ScInAl2As4 (P3m1), +1.5% biaxial strain in the (0001) plane by DFT-PBEsol -> electron effective mass 0.77 m_e
WMoO4 (Cm), at 4 GPa by r2SCAN+rVV10 (remark: doubtful) -> electron effective mass 0.64 m_e
Ta2O5 (Pmm2, #25) by DFT-r2SCAN -> electron effective mass 0.59 m_e
AlB4N5 (R3m, #160) by DFT-PBEsol -> electron effective mass 0.50 m_e
InRbTe2 (I4/mcm, #140) by DFT-PBE -> electron effective mass 0.32 m_e
InScO3 (C2/m, #12), cell parameters taken from ScGaO3 by DFT-PBE -> electron effective mass 0.38 m_e
AlInSe3 (Cm, #8) by SCAN -> electron effective mass 0.14 m_e
Al3InAsSb3 (Cm, #8) by DFT-r2SCAN -> electron effective mass 0.12 m_e